First-principles data

At the PBEsol level, Pb6 Se1 Te5 (P-3m1) shows a formation energy from the elements of -0.4 eV atom⁻¹.

According to optB86b-vdW, S8 Sn1 Ti1 Zr2 (C2/m) has a formation energy from the elements of -1.3 eV atom⁻¹.

At the PBE level, Cd4SeS2Te (Pm) shows a formation energy from the elements of -0.6 eV atom⁻¹.

At the r2SCAN level, Ag4Mg2Ge2Te5S3 (P1) (remark: doubtful: it includes the strain energy of another functional's geometry) shows a formation energy from the elements of -0.4 eV atom⁻¹.